| Formula | Space group | System | Method | Atomic volume [Å³/atom] |
|---|---|---|---|---|
| Ba2TiSnO6 | P4/mmm, #123 | +1% uniaxial strain along [001] | DFT-r2SCAN | 13.5 |
| CdSiTe2 | P-6m2, #187 | - | DFT (LDA) | 29.7 |